DFT results

Compound & Space group & System & Functional & Remark & Result \\
\hline
hexagonal niobium disilicide & P6$_2$22 & Be$_{Si}$, rich limits set by the pure elements or spontaneous vacancies, ignoring other compounds & RPBE on r²SCAN geometries & not checked against measurements & dissolution energy of Be from bulk Be (Nb-rich) -0.08 eV; dissolution energy of Be from bulk Be (Si-rich) 0.71 eV \\
Pt atom dissolved interstitially in amorphous Ta$_4$N & - & relaxed from the largest voids, mean over sites & PBEsol on r²SCAN geometries & not checked against measurements; a learned potential made the glass & solution energy with bulk platinum as the reference state -1.69 eV \\
Mn atom dissolved interstitially in amorphous Al$_2$O$_3$ & - & charge +3, Fermi level at mid-gap, mean over cells' lowest sites & r²SCAN+rVV10 on r²SCAN geometries & not checked against measurements; a learned potential made the glass; the glass settled further in some cells & solution energy with bulk manganese as the reference state 1.23 eV; insertion energy relative to an isolated Mn atom -2.23 eV \\
tetragonal Ta$_4$N$_3$ & I4/mmm & Cu$_{Ta}$, vacancy-ordered rock-salt structure, the lowest of the inequivalent sites & optB86b-vdW on r²SCAN geometries & not checked against measurements & defect formation energy of dissolved Cu, chemical potentials fixed by bulk Cu and bulk Ta 1.82 eV \\
tetragonal Ta$_4$N$_5$ & I4/m & C$_{i}$, most stable site, C next to 1 N, host N displaced off the lattice sites, C taken from CH4 with release of H2 & RPBE on rescaled r²SCAN geometries & not checked against measurements & energy of solution ΔE$_{sol}$ (ZPE not included) 4.62 eV; energy of solution corrected for zero-point vibrations using r2SCAN frequencies 4.12 eV \\
GeS$_2$ with an amorphous structure & - & one HF molecule, at one cell's lowest site, centred 2.52 Å from the nearest atom of the undisturbed glass, closest contact H to S 1.92 Å & r²SCAN on r²SCAN+rVV10 geometries & not checked against measurements; a learned potential made the glass & dissolution energy (referenced to the free gas, negative if favorable) -0.55 eV \\
an extra Sn atom in amorphous SiBCN with 8% H & - & charge +4, Fermi level at mid-gap, mean over cells' lowest sites & DD-PBE0 on r²SCAN geometries & not checked against measurements; the glass is a bond-switching model; the guest binds to a flaw of the glass in some cells; the glass settled further in some cells & insertion energy relative to an isolated Sn atom 1.55 eV \\
tetragonal TiTaN$_2$ & I4$_1$/amd & Pt$_{i}$, an ordered alloy & optB86b-vdW on r²SCAN geometries & not checked against measurements; it pushes an atom of N off its site & E$_{sol}$(Pt) vs. bulk Pt 9.12 eV \\
MoP & P-6m2 & Cd on Mo's site & RPBE on r²SCAN geometries & not checked against measurements & defect formation energy of dissolved Cd, chemical potentials fixed by bulk Cd and bulk Mo 3.69 eV \\
NbAl3 & I4/mmm & Mo on Nb's site & RPBE on r²SCAN geometries & not checked against measurements & defect formation energy of dissolved Mo, chemical potentials fixed by bulk Mo and bulk Nb 0.46 eV \\
cubic ScAl & Pm-3m & Mo$_{Al}$, rich limits set by the pure elements or spontaneous vacancies, ignoring other compounds & PBEsol on r²SCAN geometries & not checked against measurements & dissolution energy of Mo from bulk Mo (Sc-rich) -0.73 eV; dissolution energy of Mo from bulk Mo (Al-rich) 0.21 eV \\
TiC & Fm-3m & interstitial S, most stable site, S taken from H2S with release of H2 & PBEsol on rescaled r²SCAN geometries & not checked against measurements; the lowest interstitial has a host atom off its site, which may take a high barrier to reach; in the undisturbed crystal it would dissolve less, bind to vacancies much more strongly and perhaps move faster & energy of solution ΔE$_{sol}$ (ZPE not included) 2.88 eV; energy of solution corrected for zero-point vibrations using r2SCAN frequencies 2.82 eV \\
TaN & P-62m & Al on Ta's site, the lowest of the inequivalent sites & RPBE on r²SCAN geometries & not checked against measurements; may not be converged with the cell's size & defect formation energy of dissolved Al, chemical potentials fixed by bulk Al and bulk Ta 1.30 eV \\
Zr atom dissolved interstitially in amorphous MoN & - & relaxed from the largest voids, mean over sites & DFT (r2SCAN) & not checked against measurements; a learned potential made the glass; the glass settled further at some sites & solution energy with bulk zirconium as the reference state -2.62 eV \\
cubic nickel disilicide & Fm-3m & Os$_{Ni}$, rich limits set by the pure elements or spontaneous vacancies, ignoring other compounds & DFT (r2SCAN) & not checked against measurements & dissolution energy of Os from bulk Os (Ni-rich) -1.06 eV; dissolution energy of Os from bulk Os (Si-rich) -1.39 eV \\
Ni2Al3 & P-3m1 & Sb on Ni's site, rich limits set by the pure elements or spontaneous vacancies, ignoring other compounds & PBEsol on r²SCAN geometries & not checked against measurements; may not be converged with the cell's size & dissolution energy of Sb from bulk Sb (Ni-rich) 3.40 eV; dissolution energy of Sb from bulk Sb (Al-rich) 1.85 eV \\